First-principles data

Q: What does HISS give for Pb3Zn2S2Te3 (Imm2)?
A: The calculated direct band gap is 1.137 eV.

Q: What does DFT (r2SCAN) give for Cs2GeI4 (I4/mmm)?
A: The orientationally averaged effective hole mass (harmonic average) is 0.139 m_0, the polycrystalline shear modulus in the Voigt-Reuss-Hill approximation is 6.22 GPa, the isotropic Young's modulus in the Voigt–Reuss–Hill (VRH) scheme is 16.22 GPa, the C11 is 32.68 GPa and the C12 is 5.26 GPa.